Calculated properties

Within r2SCAN meta-GGA, an In atom (neighbours O at 2.04, 2.05, 2.17, 2.35 and 2.52 Å; nearest metal Zn at 3.05 Å; 2.82 Å from the defect) at an O vacancy (charge +1; the missing O was bonded to 3 In and 1 Ga; nearest metals Ga at 2.2 Å, In at 2.3 Å, In at 2.4 Å, In at 2.8 Å and In at 3.0 Å) in amorphous InGaZnO4 of low density (5.53 g/cm³) (remark: not checked against measurements; a learned potential made the glass; this method's Ga and In couplings were 30 to 70% too small in two measured radicals; the isotropic part lacks core polarization; this form is never the stable one in HSE06) is found to have an isotropic hyperfine parameter a for In-115 of 25.0 MHz, an A_min(¹¹⁵In) (hyperfine principal value of smallest magnitude) of 8.0 MHz, a second-strongest principal hyperfine coupling to the indium-115 nucleus of 12.0 MHz and a largest-magnitude eigenvalue of the In-115 hyperfine matrix of 56.0 MHz.